formula, symmetry, case, functional, remark, result
aqueous [Ta(O2)3(H2O)2]⁻, -, "distorted dodecahedral, singlet, ligand bound by 6 O; ligand, in any protonation state: peroxide", ωB97M-V/SMD//B3LYP-D4 with no outer waters, -, lowest Wiberg bond order from Ta to the ligand's O 0.64; highest Wiberg bond order from Ta to the ligand's O 0.70; lowest Wiberg bond order from Ta to water 0.27; highest Wiberg bond order from Ta to water 0.32
cyclo[C(CH2CH3)CH2CH2CH2CH] adsorbed on Al/Ni-terminated NiAl(110), -, -, rev-vdW-DF2, -, longest C-C bond length within the adsorbate 1.54 Å
SiO₂ layer on the (001) surface of silicon, -, Si atom (bonded to 3 O at 1.62 to 1.64 Å and 1 Si at 2.57 Å; 1.3 Å from the defect's centre; 1.2 Å into the amorphous SiO2 from the interface) at an O vacancy (charge 0; 0.5 Å into the amorphous SiO2 from the interface) in a stack, PBEsol ΔSCF on HSE06 geometries, atoms' shifts narrowly missed their lab check; one small model of the interface; the frozen core made Si's shifts 12% too large in test molecules; includes this model's interface dipole, core-level Si 2p binding-energy shift (relative to the mean line inside the Si without the defect) 2.57 eV; initial-state part of the Si 2p shift (relative to the mean line inside the Si without the defect) 1.52 eV; final-state (screening) part of the Si 2p shift (relative to the mean line inside the Si without the defect) 1.05 eV
appearance of Br⁺ from gaseous SiHFBrI under electron impact (co-products: SiHFI + 2 e⁻), -, -, B2GP-PLYP-D3(BJ)//ωB97X-D3(BJ), not checked against measurements, thermochemical threshold energy at 0 K 15.61 eV
gaseous InMe(OMe)2⁺, -, "doublet, cation of: dimethoxo(methyl)indium", ωB97X-D3(BJ), -, lowest Hirshfeld spin population on one methoxo ligand 0.00; highest Hirshfeld spin population on one methoxo ligand 0.98
antiperovskite La₃InN, -, r2SCAN lattice parameters and atomic positions, HSE06 + Boltzmann transport with a constant relaxation time, "the same calculation in r2SCAN missed its lab check on Hall coefficients for a constant mean free path; without dispersion, so weakly bound layers or chains may lie too far apart", ordinary weak-field Hall coefficient at 295 K (negative if electron-like) -5.42 ×10⁻¹⁰ m³/C
clean (111) facet of Cu, -, "reaction Hf(OtBu)4 → Hf(OtBu)3* + OtBu* (Hf(OtBu)4 = tetrakis(tert-butoxo)hafnium) at a full inhibitor layer of acetylacetone (enol) (bound by Hacac → C5H7O2* + ½ H2; 2.7 per nm²), A = 1.48 nm², P = 10 Pa", transition-state theory on rev-vdW-DF2//r2SCAN+rVV10, "not checked against measurements; an unconfirmed saddle; the inhibitors move aside, over an unknown barrier; the product can fall back, so it assumes a further step that takes 1 s; with estimated vibrations", "log10 of the net rate per site in s⁻¹, ignoring competing reactions (150 °C) -20.9; log10 of the net rate per site in s⁻¹, ignoring competing reactions (250 °C) -17.9; log10 of the net rate per site in s⁻¹, ignoring competing reactions (350 °C) -17.1"
"loss of one Br atom from adsorbed Al(C₂H₅)₃Br to the surface, forming Al(C₂H₅)₃* and Br*, on Al-terminated Al₃Ti(110)", -, -, harmonic transition-state theory on optB88-vdW//rev-vdW-DF2, the same calculation in rev-vdW-DF2 missed its lab check on barriers; a reactant or product has no intact minimum, log10 of the forward rate constant in s⁻¹ (200 °C) 9.3; log10 of the forward rate constant in s⁻¹ (300 °C) 10.0; log10 of the forward rate constant in s⁻¹ (400 °C) 10.5
CoAl, "Pm3̄m, No. 221", "F diffusing interstitially, at 1 bar F₂, assuming a dilute solution and no compound formation", r2SCAN + harmonic transition-state theory, "not checked against measurements; run without spin, though r2SCAN would give the crystal moments", log10 of the permeability in atoms/(m s) (100 °C) -4.5; log10 of the permeability in atoms/(m s) (400 °C) 5.7; log10 of the permeability in atoms/(m s) (800 °C) 10.5
amorphous HfO2 with 6.7 OH per nm², -, "reaction O-[C3H9Si]* + Hf(MeCp)2Me2 → O-Hf(MeCp)2Me* + [C3H9Si]Me (Hf(MeCp)2Me2 = dimethylbis(methylcyclopentadienyl)hafnium) at a full inhibitor layer of (dimethylamino)trimethylsilane (bound by SiMe3(NMe2) + H* → SiC3H9* + C2H7N; 2.5 per nm²), 1.19 nm² cell, gas at 10 Pa", transition-state theory on rev-vdW-DF2//r2SCAN+rVV10, "not checked against measurements; from a constrained structure, not a true saddle; one patch of a glass that a learned potential made; with estimated vibrations", log10 of the rate constant of the reaction from the adsorbed state in s⁻¹ (250 °C) -25.1
bare Ru(0001), -, "reaction Ru(chd)(CO)3 → C9H7O3Ru* + H* (by C-H scission; Ru(chd)(CO)3 = tricarbonyl(1,3-cyclohexadiene)ruthenium), 1.01 nm² cell", RPBE//r2SCAN+rVV10, not checked against measurements, reaction energy (from the separated reactants to the adsorbed products) -0.39 eV
F on O's site in amorphous InGaZnO4 of low density (5.24 g/cm³), -, "at an O site originally bonded to Ga at 1.80 Å, Ga at 1.87 Å, Zn at 1.95 Å", HSE06 hybrid DFT, "a learned potential made the glass; not checked against measurements; one site in one model; the ion has left its site, so it's more like an interstitial near a neutral vacancy", transition level below conduction band (+1/-1) -0.48 eV